Calculated properties

1. InAs, thin film exposing the (110) face, ~9 Å thick, outermost As replaced by P: HSE06@PBE theoretical direct band gap 1.425 eV